Computed values

Heusler Co₂HfAl by r²SCAN => volume 13.7 Å³ per atom